DFT results

Task: estimate the r²SCAN+rVV10 result for tetragonal MgCd5As4 in I4_1/a, no. 88.
Answer: density ρ 5.87 g/cm³, E_compound − E_competing phases 1 meV atom⁻¹ and cohesive energy of the solid 2.33 eV/atom

Q: What does DFT (r2SCAN) give for orthorhombic K2Pt2Ge in C222_1, no. 20?
A: The phonon-limited resistivity along the most conductive direction at 300 K is 29.75 μΩ·cm.

As measured, AlAs (F-43m) has a band gap of 2.16 eV (298 K).
Q: What does derived from HSE06 and from r²SCAN's bands fitted to HSE06's (with spin-orbit coupling) give for wurtzite AlAs in P63mc (temperature: 300, bands: hse06, carriers: holes, doping: 19)?
A: The computed band gap with SOC is 2.29 eV.

Task: estimate the DFT (r2SCAN) result for orthorhombic PrZn2 in Imma, no. 74.
Answer: average volume per atom 21.5 Å^3/atom